Mn6Ga2N (P4/mmm, tetragonal)
functional: DFT-r2SCAN
stiffness coefficient c11: 171 GPa
stiffness coefficient c12: 46.5 GPa
stiffness coefficient c13: 53.4 GPa
stiffness coefficient c33: 139 GPa
stiffness coefficient c44: 63.5 GPa
stiffness coefficient c66: 64.5 GPa

Sr2Ti6O11N2 (Cm)
functional: DFT-HSE06
calculated energy gap: 3.11 eV

C7H8N2OS (P2_1/c, monoclinic)
functional: DFT-HSE06
calculated smallest direct gap: 4.48 eV
calculated electronic band gap E_g with SOC included: 4.44 eV

CsCr2TiO8 (C2/m, monoclinic)
functional: r2SCAN+U
main component V_zz of the EFG tensor at Cs: -3.89 ×10²¹ V/m²
EFG asymmetry (Cs): 0.23
abs(C_Q) for Cs: 0.322 MHz
frequency of the uppermost Cs NQR line: 0.069 MHz
main component V_zz of the EFG tensor at Cr: 1.28 ×10²¹ V/m²
EFG asymmetry (Cr): 0.53

Ba2ZnGaN (P21/m)
functional: r2SCAN+rVV10
shortest Zn–N bond length: 1.92 angstrom
shortest Zn–Ga bond length: 2.59 angstrom
shortest Ba–N bond length: 2.70 angstrom

BaCaPdGa (R3m)
functional: r2SCAN+rVV10
shear modulus μ: 5.0 GPa
E-modulus: 14.1 GPa
Poisson coefficient: 0.40
crystallographic density D_x: 4.46 g/cm3
bulk modulus: 19.9 GPa
universal anisotropic index: 3.8

MnFeB2 (Pmn2_1, orthorhombic)
functional: DFT-r2SCAN
product of resistivity and electron mean free path along the least favourable axis: 17.8 ×10⁻¹⁶ Ω m²
charge-current spin polarization P_j: 1 %

YV2Co10 (Immm, orthorhombic)
functional: DFT-r2SCAN
formation enthalpy: -0.05 eV atom⁻¹